Computed values

At the r2SCAN level, Ga2BaSi2O8 in C2/c shows a magnetic moment per atom of 0.00 μB per atom.
According to r2SCAN, MnBaS2 in Pnma has a ρ_calc of 4.19 g/cm^3, a decomposition energy (negative if stable) of -11 meV per atom and a cohesive energy of the solid of 4.61 eV per atom. As measured, it has a density of 4.19 g/cm³ (SrZnO2 type, X-ray diffraction).